At the HSE06 level, Pb3CdSe4 (space group P4/mmm) (-1.5% uniaxial strain along [110]) shows a calculated minimum direct band gap of 0.681 eV.
According to HSE06, LiVSe2 (space group R3m) (-0.75% biaxial strain in the (0001) plane) has a calculated minimum direct band gap of 0.953 eV, an elastic strain energy of 1.116 meV per atom and a direction-averaged in-plane stress σ_ip (positive for tension) of -1.453 GPa.
At the HSE06 level, monoclinic magnesium pyrophosphate (space group P2₁/c) (same cell size and shape as Fe₂P₂O₇) shows a calculated minimum direct band gap of 7.443 eV.
According to r2SCANh, triclinic C₁₀H₁₂N₂O₈S₂ (space group P1̄) (at 2 GPa) has a calculated minimum direct band gap of 4.866 eV.
According to HSE06+D3, monoclinic C₂H₅N₃S₃ (space group Cc) has a calculated minimum direct band gap of 2.744 eV.
According to PBEsol+D3, trigonal CdO₈Zn₇ (space group P3m1) (under biaxial strain of -1% in the (112̄0) plane) has a calculated minimum direct band gap of 0.286 eV.
At the PBEsol level, rhombohedral HgMg₄S₅ (space group R3̄m) shows a calculated minimum direct band gap of 1.293 eV.
At the mBJ level, tetragonal GeO₁₀Sc₄Si (space group I4̄m2) (+1.5% shear deformation between [110] and [001]) shows a calculated minimum direct band gap of 4.296 eV.
At the HSE06 level, monoclinic HfSSe₇Sn₃ (space group Cm) shows a calculated minimum direct band gap of 0.999 eV.
According to HSE12s, trigonal Ba₃Cl₁₄SrZn₃ (space group P31m) has a calculated minimum direct band gap of 5.689 eV.
At the HSE06 level, InYAl2N4 (space group P3m1) (+1.5% biaxial strain in the (0001) plane) shows a calculated minimum direct band gap of 2.421 eV.
Experimentally, BeTe (F-43m) has a smallest direct gap of 4.1 eV (zinc blende, 300 K, optical reflection). At the r2SCANh level, cubic beryllium telluride (space group F4̄3m) shows a calculated minimum direct band gap of 4.583 eV.